ordered In0.75Al0.25As (space group P-43m, #215), rhodium replacing aluminum, atomically ordered alloy by DFT-HSE06 (remark: spin-orbit coupling matters here, and is left out; less sure for a partly filled d or f shell; a charge may not be stable) → charge-state transition level (2+/1+) referenced to the VBM 0.12 eV, charge-state transition level (2+/1+) under the CBM 0.92 eV
rutile MgF2 (space group P42/mnm), Mn on Mg's site by DD-RSH-CAM (remark: less sure for a partly filled d or f shell; the host's gap may be too wide; this method missed its lab check) → charge-state transition level (1+/0) referenced to the VBM 6.10 eV, charge-state transition level (1+/0) under the CBM 8.12 eV, charge-state transition level (0/1-) referenced to the VBM 13.97 eV, charge-state transition level (0/1-) under the CBM 0.24 eV
monoclinic hafnium(IV) oxide (space group P2_1/c, #14), pair made of titanium replacing hafnium and an interstitial lithium atom, net magnetization 0 μB (q = +1), 1 μB (q = 0) by DD-r²SCAN → charge-state transition level (1+/0) referenced to the VBM 3.67 eV, charge-state transition level (1+/0) under the CBM 2.91 eV
an extra Co atom in amorphous Zn2SiO4, mean over cells' lowest sites by PBEsol on r²SCAN geometries (remark: not checked against measurements; a learned potential made the glass) → charge-state transition level (3+/2+) referenced to the VBM 0.19 eV
rutile TiO2 (space group P42/mnm), Au on Ti's site, net spin 0 μB at charge -1 and 1 μB at charge -2 by DD-r²SCAN (remark: depends on the cell's size; a lower state was found) → charge-state transition level (1-/2-) referenced to the VBM 2.30 eV, charge-state transition level (1-/2-) under the CBM 1.18 eV
alpha-molybdic anhydride (space group Pnma, #62), selenium replacing oxygen, substitutional on Wyckoff letter c (multiplicity 4), molybdenum coordination number 1, mean neighbour distance 1.67 Å by DFT-HSE06 (remark: a less sure level; the host's gap is unsure) → charge-state transition level (4+/3+) referenced to the VBM 1.60 eV, charge-state transition level (4+/3+) under the CBM 1.92 eV, charge-state transition level (3+/2+) referenced to the VBM 2.00 eV, charge-state transition level (3+/2+) under the CBM 1.52 eV, charge-state transition level (2+/0) referenced to the VBM 2.20 eV, charge-state transition level (2+/0) under the CBM 1.32 eV
alpha-tellurium(IV) oxide, palladium replacing tellurium by r²SCAN with HSE06 band edges (remark: less sure for a partly filled d or f shell; the carriers may be the host's own; a charge may not be stable; the host's gap may be too narrow) → charge-state transition level (4+/3+) referenced to the VBM 0.46 eV, charge-state transition level (4+/3+) under the CBM 3.71 eV
monoclinic zirconium(IV) oxide (space group P2_1/c, #14), selenium replacing oxygen, O site, CN = 4 (Zr), d_avg = 2.21 Å, M = 1 μB (q = +5), 0 μB (q = +4) by DFT-r2SCAN (remark: it has rearranged away from the named sites; one charge is never the lowest (negative U); an unsure charge correction; one charge would lose its carrier to a band; the host itself traps this carrier about as well; this method missed its lab check) → charge-state transition level (5+/4+) referenced to the VBM -0.31 eV, charge-state transition level (5+/4+) under the CBM 4.47 eV
ordered Ga0.125Al0.875N (space group Cm, #8), strontium replacing gallium, atomically ordered alloy by DFT-HSE06 (remark: a charge may not be stable; a lower state may be missing; the host's gap may be too narrow; not checked against measurements) → charge-state transition level (2+/1+) referenced to the VBM 0.16 eV, charge-state transition level (2+/1+) under the CBM 5.07 eV
diamond-cubic germanium (space group Fd-3m, #227), pair made of a substitutional gallium impurity and a substitutional nitrogen impurity, ground-state configuration in each charge state by DD-r²SCAN → charge-state transition level (1-/2-) referenced to the VBM 0.63 eV, linear pressure coefficient of ε(-1/-2) − E_VBM 30 meV/GPa, pressure coefficient of EC − ε(-1/-2) 18 meV/GPa
luzonite Ga3AlAs4 (space group P-43m), W on Al's site, an ordered alloy by r²SCAN with HSE06 band edges (remark: spin-orbit coupling matters here, and is left out; less sure for a partly filled d or f shell) → charge-state transition level (1+/0) referenced to the VBM 1.01 eV, charge-state transition level (1+/0) under the CBM 0.66 eV, charge-state transition level (0/1-) referenced to the VBM 1.37 eV, charge-state transition level (0/1-) under the CBM 0.30 eV
1T-hafnium(IV) sulfide, titanium replacing hafnium by DD-RSH-CAM (remark: less sure for a partly filled d or f shell; this method missed its lab check) → charge-state transition level (0/1-) referenced to the VBM 1.39 eV, charge-state transition level (0/1-) under the CBM 0.68 eV
cubic Y2O3 (space group Ia-3), vacancy of Y, on the Y site with 6 O neighbours at a mean 2.28 Å, net spin 0 μB at charge -1 and 1 μB at charge -2, in a metastable form at charge -2 by DFT-HSE06 (remark: one charge is never the lowest (negative U)) → charge-state transition level (1-/2-) referenced to the VBM 1.92 eV, charge-state transition level (1-/2-) under the CBM 3.74 eV
alpha-quartz SiO2 (space group P3221), interstitial B, net spin 1 μB at charge 0 and 0 μB at charge -1, in a metastable form at charge -1 by DFT-HSE06 (remark: one charge is never the lowest (negative U)) → charge-state transition level (0/1-) referenced to the VBM 5.91 eV, charge-state transition level (0/1-) under the CBM 1.91 eV
α-Al2O3 (space group R-3c), F on O's site next to a vacancy of O, net spin 1 μB at charge +2 and 0 μB at charge +1 by DFT-r2SCAN (remark: the pair isn't bound at some charges; this method missed its lab check) → charge-state transition level (2+/1+) referenced to the VBM 2.88 eV, charge-state transition level (2+/1+) under the CBM 4.27 eV
4H-carborundum, pair made of phosphorus replacing silicon and a silicon vacancy, hk configuration on the Si sublattice, M = 2 μB (q = +1) and 3 μB (q = 0), metastable geometry in the +1 charge state by DD-r²SCAN (remark: the same atoms are lower as another defect; may be a broken-symmetry spin state; the spin is unsure) → charge-state transition level (1+/0) referenced to the VBM 0.96 eV, charge-state transition level (1+/0) under the CBM 2.54 eV